DFT results

Crystal & Symmetry & Theory & Bandgap difference (lowest direct − fundamental, DD-r2SCANH) [eV] \\
\hline
Zr3Rh2IrBi3 & Imm2 & DD-r²SCANH with spin-orbit coupling & 0.00 \\
Cs$_2$PbF$_6$ & Fm$\bar{3}$m, cubic & DD-r²SCANH with spin-orbit coupling & 0.00 \\
Ba2SrWO6 & C2/m & DD-r²SCANH with spin-orbit coupling & 0.13 \\
Cs$_2$PoF$_6$ & P31c, trigonal & DD-r²SCANH with spin-orbit coupling & 0.00 \\
tridymite-type aluminum phosphate & P6$_3$mc, hexagonal & DD-r²SCANH & 0.00 \\
InPaF$_8$ & P$\bar{4}$, tetragonal & DD-r²SCANH with spin-orbit coupling & 0.06 \\
anti-Ruddlesden–Popper Ca$_4$As$_2$O & I4/mmm, tetragonal & DD-r²SCANH with spin-orbit coupling & 0.26 \\
Hf(TeO$_3$)F$_2$ & P$\bar{1}$, triclinic & DD-r²SCANH with spin-orbit coupling & 0.04 \\
thortveitite (Sc2Si2O7) & C2/m & DD-r²SCANH & 0.20 \\
orthorhombic yttrium indium oxide & - & DD-r²SCANH with spin-orbit coupling & 0.00 \\
CuScS2 & Pnma & DD-r²SCANH with spin-orbit coupling & 0.21 \\
Na$_2$Cu$_2$SeS & P$\bar{6}$m2, hexagonal & DD-r²SCANH with spin-orbit coupling & 0.00 \\
CaBi$_2$Se$_4$ & R$\bar{3}$m, rhombohedral & DD-r²SCANH with spin-orbit coupling & 0.00 \\
rosiaite-type strontium metaantimonate & - & DD-r²SCANH with spin-orbit coupling & 0.19 \\
YZn3N3 & P63/mmc & DD-r²SCANH with spin-orbit coupling & 0.00 \\
Cs$_5$CuAs$_2$ & R$\bar{3}$m, rhombohedral & DD-r²SCANH with spin-orbit coupling & 0.29 \\
Ba$_3$SeF$_4$ & R$\bar{3}$m, rhombohedral & DD-r²SCANH with spin-orbit coupling & 0.03 \\
CsCuF$_4$ & I4/mcm, tetragonal & DD-r²SCANH with spin-orbit coupling & 0.02 \\
Rb$_3$ZnP$_2$H & Cm, monoclinic & DD-r²SCANH with spin-orbit coupling & 0.45 \\
Cs$_2$AgICl$_6$ & I4/mmm, tetragonal & DD-r²SCANH with spin-orbit coupling & 0.07 \\
Rb$_2$AgIrF$_6$ & Fm$\bar{3}$m, cubic & DD-r²SCANH with spin-orbit coupling & 0.00 \\
NaCuS & P6$_3$/mmc, hexagonal & DD-r²SCANH with spin-orbit coupling & 0.00 \\
LiLuW$_2$O$_8$ & P2/c, monoclinic & DD-r²SCANH with spin-orbit coupling & 0.09 \\
Li$_2$PdO$_3$ & C2/m, monoclinic & DD-r²SCANH with spin-orbit coupling & 0.17 \\